Q: What does DFT (r2SCAN) give for the (20-21) surface plane of bismuth scandium telluride BiSc3Te2 (space group P63/mmc, #194)?
A: The specific surface energy is 0.78 J/m².

Task: estimate the r2SCAN+rVV10 result for Cs2SiS3 (space group C2/m, #12).
Answer: density 3.32 g/cc, energy above the convex hull of competing phases -45 meV per atom and cohesion energy 3.96 eV/atom